[DFT (r2SCAN)] AgAlSeS [Cc], (11-1)-oriented surface, top layer Ag, then S, from the bulk band edges: conduction band minimum below the vacuum level = 3.8 eV
[r²SCAN with HSE06 band edges] ordered Ba₀.₂₅Sr₀.₇₅F₂ [Pm-3m], vacancy on the Ba sublattice (VBa) (remark: further charges may be stable): ZPL of the conduction-band-to-defect transition (initial charge state -1) = 5.39 eV, structural relaxation energy after a defect of charge -1 captures an electron = 2.19 eV, average phonon energy ⟨ħω⟩ for electron trapping at a defect of charge -1 = 26 meV, lower bound on the Huang–Rhys factor S for electron capture in charge state -1 = 83.9, classical barrier for electron capture by multiphonon emission at a center of charge -1 = 1.17 eV, free-to-bound emission peak (radiative electron capture, initial q = -1) = 3.20 eV
[r²SCAN+rVV10 with HSE06 band edges] Ag₂MgSiTe₄ [I-42m], Mg antisite on the Ag site (MgAg), Δμ at the growth limit of lowest defect ΔHf: defect formation energy ΔHD,q (q = +1, EF = EV) = -0.10 eV, defect formation energy ΔHD,q (q = 0, EF = EV) = 1.30 eV
[r²SCAN+rVV10] C20H26MnN4O12S2 [P-1], (1-10) surface, ending in H (out of MnC2H4N2O4) over C (out of C4O), HN (out of H2N), C (out of CH2), H (out of HO2), C (out of CH) and CH, from the bulk band edges: ionization potential (IP) = 4.7 eV
[hybrid DFT (HSE06)] LaTiSbO6 [P312], (11-20) surface, ending in 2 O over O, from the bulk band edges: ionization potential (IP) = 8.3 eV
[hybrid DFT (HSE06)] KF·2H₂O [Pmc2₁], O-site Cl (ClO), 2a site at (0, 0.3, 0.29): (+/-) CTL above the VBM = 4.40 eV, (+/-) CTL below the CBM = 2.88 eV
[r²SCAN+rVV10] ramanite-(Rb) (RbB₅O₆(OH)₄·2H₂O), (010)-oriented surface, top layer H, then H: surface energy γ = 0.2 J/m2
[DFT (r2SCAN)] c-titanium disulphide: first-neighbor distance r(Ti–S) = 2.43 Å
[DFT (r2SCAN)] AgCuCdSiSe4 [I-4], (103) surface, ending in Se over Si, from the bulk band edges: conduction band minimum below the vacuum level = 4.7 eV
[DFT (r2SCAN)] ThRh₄B₄ [P4₂/nmc], (001)-oriented surface, top layer half a layer of Th, then Rh₂B₂: WF = 3.3 eV
[r²SCAN+rVV10] KC₆HO₄Cl₂·2H₂O [P2₁/c], (011)-oriented surface, top layer H (out of CHO), then O (out of CHO), H₂Cl (out of C₂H₂OCl), H, half a layer of O, C₂O (out of C₂H₂OCl), HO, CH (out of CHO), C, 2 O, HO, C₂HCl, CO (out of CHO) and KO, from the bulk band edges: conduction band minimum below the vacuum level = 4.4 eV
[r²SCAN+rVV10 with HSE06 band edges] Mg₂ZnTe₃ [Cc], Te antisite on the Zn site (TeZn): (2+/+) CTL above the VBM = 0.30 eV, (2+/+) CTL below the CBM = 2.62 eV, (+/0) CTL above the VBM = 0.80 eV, (+/0) CTL below the CBM = 2.13 eV, (0/-) CTL above the VBM = 1.73 eV, (0/-) CTL below the CBM = 1.19 eV
[r²SCAN with HSE06 band edges] K₂Na₄Be₂O₅ [P4₂/mnm], O-site N (NO), Wyckoff 8j, x = 0.23, y = 0.23, z = 0.36: (+/0) CTL above the VBM = 0.23 eV, (+/0) CTL below the CBM = 3.91 eV, (0/-) CTL above the VBM = 3.18 eV, (0/-) CTL below the CBM = 0.96 eV
[r²SCAN+rVV10] Ca₄Se₃ [R-3m]: calculated Eg = 0.0 eV
[r²SCAN with HSE06 band edges] spinel Y₂MgS₄, S self-interstitial (Sᵢ): unpaired-spin count for q = +2 = 0.00, unpaired-spin count for q = +1 = 1, unpaired-spin count for q = 0 = 0.00, unpaired-spin count for q = -2 = 0.00